First-principles data

compound; case; functional; remark; result
F-terminated Si0.5Ge0.5(100)-(2×1) with one F per dimer atom; "etch step (*Si)2SiF2 + HF(g) → (*Si)SiF3 + *SiH (HF breaking the Si-Si back bond; once the site has reacted with 1 F2), reacting Si initially bonded to two F (1.59, 1.59 Å) and two Si (2.33, 2.34 Å), breaking the 2.34 Å bond, cell area 1.22 nm²"; transition-state theory on rev-vdW-DF2//r2SCAN+rVV10; "r2SCAN+rVV10 missed its lab check on barriers; one random arrangement of the alloy"; "log₁₀[r(1 Torr, 25 °C)/s⁻¹] for reaction from the gas phase (r per free site) -14.5; log₁₀[r(1 Torr, 250 °C)/s⁻¹] for reaction from the gas phase (r per free site) -7.3; log₁₀[r(1 Torr, 600 °C)/s⁻¹] for reaction from the gas phase (r per free site) -3.3; log10 of the rate constant in s⁻¹ for passage from the adsorbed state through the TS at 25 °C -11.7; log10 of the rate constant in s⁻¹ for passage from the adsorbed state through the TS at 250 °C -1.6; log10 of the rate constant in s⁻¹ for passage from the adsorbed state through the TS at 600 °C 3.8"
alpha-cristobalite SiO2 (101) surface, single silanol coverage 4.9 /nm²; "reaction O-Sn(NMe2)3* + NH2 → O-Sn(NMe2)2(NMeCH2)* + NH3 (hydrogen abstraction by a radical; following O-H* + Sn(NMe2)4 → O-Sn(NMe2)3* + HNMe2; the grafted Sn is bonded to one O of the surface), A = 1.63 nm² per surface cell"; transition-state theory on ωB97M-V//r2SCAN+rVV10; "not checked against measurements; a lower path may exist; depends on whether the radical takes a hydrogen bond"; "log10 of the gas-surface reaction rate in s⁻¹ per free site at a reactant gas pressure of 1 Torr and 100 °C 1.3; log10 of the gas-surface reaction rate in s⁻¹ per free site at a reactant gas pressure of 1 Torr and 200 °C 1.7; log10 of the gas-surface reaction rate in s⁻¹ per free site at a reactant gas pressure of 1 Torr and 300 °C 2.0; log10 of the gas-surface reaction rate in s⁻¹ per free site at a reactant gas pressure of 1 Torr and 400 °C 2.2"
Si(110) surface with all other surface sites capped by H; reaction BCl3(g) → BCl2* + Cl* (dissociative adsorption) at two bonded surface atoms (bare Si and bare Si), A = 1.25 nm² per surface cell; transition-state theory on HSE06-D3(BJ)//r2SCAN+rVV10 with a CCSD(T) cluster correction; "r2SCAN+rVV10 missed its lab check on barriers; a barrierless path may exist"; "log10 of the gas-surface reaction rate in s⁻¹ per free site at a reactant gas pressure of 1 Torr and 400 °C 3.6; log10 of the gas-surface reaction rate in s⁻¹ per free site at a reactant gas pressure of 1 Torr and 600 °C 3.3; log10 of the gas-surface reaction rate in s⁻¹ per free site at a reactant gas pressure of 1 Torr and 800 °C 3.1; log10 of the gas-surface reaction rate in s⁻¹ per free site at a reactant gas pressure of 1 Torr and 1000 °C 3.1; common logarithm of the rate constant in s⁻¹ for the adsorbed reactant to cross the barrier at 400 °C 11.4; common logarithm of the rate constant in s⁻¹ for the adsorbed reactant to cross the barrier at 600 °C 11.6"
clean p(2×2)-reconstructed Ge(100) surface with buckled dimers; etch step CHF3(g) → CHF2 (on 1 Ge) + F (on 1 Ge) (CHF3 breaking its C-F bond), surface area of 1.28 nm² per cell; transition-state theory on rev-vdW-DF2//r2SCAN+rVV10; not checked against measurements; "log10 of the rate of passing over the activation barrier in s⁻¹ per available site, gas reactant at 1 Torr, 25 °C -12.7; log10 of the rate of passing over the activation barrier in s⁻¹ per available site, gas reactant at 1 Torr, 250 °C -6.4; log10 of the rate of passing over the activation barrier in s⁻¹ per available site, gas reactant at 1 Torr, 600 °C -2.9; lg(k/s⁻¹) at 25 °C, reactant already adsorbed -4.9; lg(k/s⁻¹) at 250 °C, reactant already adsorbed 2.2"
hydroxylated m-HfO2(-111) with 2.3 terminal and 2.3 bridging OH groups per nm²; "reaction O-Hf(NEtMe)3* + H2O → O-Hf(NEtMe)2(OH)* + HNEtMe (co-reactant's ligand exchange; following O-H* + Hf(NEtMe)4 → O-Hf(NEtMe)3* + HNEtMe; the grafted Hf is bonded to two O of the surface), A = 1.31 nm² per surface cell"; transition-state theory on ωB97M-V//r2SCAN+rVV10; "r2SCAN+rVV10 missed its lab check on barriers; a higher saddle may lie on the way; the barrier may be largely the molecule's release from another site"; "log10 of the gas-surface reaction rate in s⁻¹ per free site at a reactant gas pressure of 1 Torr and 300 °C 1.7; log10 of the gas-surface reaction rate in s⁻¹ per free site at a reactant gas pressure of 1 Torr and 400 °C 1.7; common logarithm of the rate constant in s⁻¹ for the adsorbed reactant to cross the barrier at 100 °C -3.8; common logarithm of the rate constant in s⁻¹ for the adsorbed reactant to cross the barrier at 200 °C -0.3; common logarithm of the rate constant in s⁻¹ for the adsorbed reactant to cross the barrier at 300 °C 2.0; common logarithm of the rate constant in s⁻¹ for the adsorbed reactant to cross the barrier at 400 °C 3.6"
β-Si3N4(0001) with 6.0 F and 6.0 NH per nm²; etch step (*N)2(*NH)SiF + CH3F(g) → (*N)2SiF2 + *NH(CH3) (CH3F breaking the Si-N back bond (to *NH)), 1.50 nm² cell; transition-state theory on HSE06-D3(BJ)//r2SCAN+rVV10 with a CCSD(T) cluster correction; "r2SCAN+rVV10 missed its lab check on barriers; a lower path may exist"; "log₁₀[r(1 Torr, 25 °C)/s⁻¹] for reaction from the gas phase (r per free site) -62.5; log₁₀[r(1 Torr, 250 °C)/s⁻¹] for reaction from the gas phase (r per free site) -35.1; log₁₀[r(1 Torr, 600 °C)/s⁻¹] for reaction from the gas phase (r per free site) -20.3; log10 of the rate constant in s⁻¹ for passage from the adsorbed state through the TS at 25 °C -57.3; log10 of the rate constant in s⁻¹ for passage from the adsorbed state through the TS at 250 °C -28.1; log10 of the rate constant in s⁻¹ for passage from the adsorbed state through the TS at 600 °C -12.5"
4H-SiC (000-1) surface with the remaining sites H-covered; reaction SiCl2(g) + CH3* → CH2(SiHCl2)* (insertion in a surface bond) at a surface C atom, neighbouring C capped by H, 0.98 nm² simulation cell; transition-state theory on ωB97M-V//r2SCAN+rVV10; not checked against measurements; "log10 of the gas-surface reaction rate in s⁻¹ per free site at a reactant gas pressure of 1 Torr and 1100 °C -5.1; log10 of the gas-surface reaction rate in s⁻¹ per free site at a reactant gas pressure of 1 Torr and 1350 °C -3.9; log10 of the gas-surface reaction rate in s⁻¹ per free site at a reactant gas pressure of 1 Torr and 1600 °C -3.0"